Computed values

compound & symmetry & case & method & remark & CBM effective mass [mₑ] \\
\hline
magnesium silver aluminum telluride (Mg2AgAlTe4) & I-42m, No. 121 & under biaxial strain of -1% in the (100) plane & PBEsol & - & 0.14 \\
barium strontium hafnium sulfide (BaSrHfS4) & Cmmm, No. 65 & - & r2SCAN & doubtful & 0.27 \\
C18H12N4 & P-1, No. 2 & - & SCC-DFTB+LJ (tight binding) & doubtful & 6.25 \\
In2Al3As3P2 & Imm2 & - & PBEsol & - & 0.12 \\
C5H11NO2 & P21/c, No. 14 & - & HSE06+D3(BJ) & - & 0.98 \\
GeSi7 & Cm, No. 8 & (010) in-plane biaxial strain of +1.6%, no out-of-plane cell relaxation & r2SCAN & doubtful & 0.27 \\
BaPtP6 & C2/m & - & vdW-DF & doubtful & 0.36 \\
C4F6 & R-3m & at 4.5 GPa & LDA & doubtful & 3.46 \\
C4H12CuN2O4 & P21/c, No. 14 & at p = 1 GPa & rVV10 & doubtful: two programs disagree under rVV10 & 4.32 \\
chloranil (C6Cl4O2) & - & - & r2SCAN+D3(BJ) & doubtful & 3.75 \\
LiSb3O4Br2 & Amm2, No. 38 & (100) in-plane biaxial strain of +2%, no out-of-plane cell relaxation & r2SCAN & - & 0.54 \\
ScCsH2P2O8 & P21/c, No. 14 & uniaxial strain ∥ [100]: +4.5%, transverse dimensions constant & HSE06 & - & 1.10 \\
defect chalcopyrite HgGa2Se4 & I-4 & +2% uniaxial strain along [001] & PBEsol & - & 0.10 \\
SbAs3Te6 & P21/m, No. 11 & under biaxial strain of +1.2% in the (001) plane & TM & - & 0.22 \\
Pb4MgS5 & I4 & - & HSE06 & - & 0.25 \\
In4SiO8 & C2/m & - & WC & - & 0.21 \\
sodium lead rhodium hydride (NaPbRhH6) & F-43m, No. 216 & - & WC & - & 0.45 \\
C8H12N4 & P-1, No. 2 & uniaxial strain ε = -2.4% along [001] & HSE06+D3 & - & 2.78 \\
Ga2CuPS2 & I-4m2, No. 119 & - & revTPSS & - & 0.14 \\
C6H9N3S2 & P21, No. 4 & under biaxial strain of -2.4% in the (001) plane & LDA & - & 2.34 \\
calcium tin telluride (CaSnTe2) & P4/mmm, No. 123 & - & TASK & - & 0.09 \\
Ba2ZnB2O6 & R-3m & - & TPSS & - & 0.46 \\
calcium silver tin selenide (CaAg2SnSe4) & I-42m, No. 121 & - & mBJ & - & 0.33 \\
Mg3Hg2S4Se & I-4m2, No. 119 & - & PBEsol & - & 0.16 \\
SnZn2SiO6 & R3, No. 146 & - & LDA & - & 0.25 \\
CsLaSeTe & R3m & - & LDA & - & 0.55 \\
C7H8Te & P21, No. 4 & - & r2SCAN+D3(BJ) & doubtful & 2.52 \\
In2Al3As3Sb2 & Imm2 & +1.5% biaxial strain in the (001) plane, other dimensions held & PBEsol & doubtful: the gap is so narrow that the bands may be inverted & 0.03 \\
magnesium silicon nitride (MgSiN2) & Cm, No. 8 & - & PBEsol & doubtful & 0.49 \\
KAu2P & I-42d & - & vdW-DF-C09 & - & 0.16 \\
BaSiP2O8 & C2/m, No. 12 & under biaxial strain of -1.6% in the (001) plane & PBEsol & - & 0.51 \\
Sr3SiO & Pnma & +2.25% shear strain between [010] and [001] & r2SCAN & - & 0.19 \\